Calculated properties

compound	system	method	average dynamical charge of Ce, Born (transverse) [e]	average dynamical charge of Zr, Born (transverse) [e]	average dynamical charge of O, Born (transverse) [e]
tetragonal (P42/nmc) ZrO2 with Ce on 12.5% of the cation sites	clamped to the polar phase's (111) plane at 0% biaxial strain, in its own lowest orientation, one quasi-random Zr28Ce4O64 cell	r2SCAN+rVV10	5.44	5.51	-2.75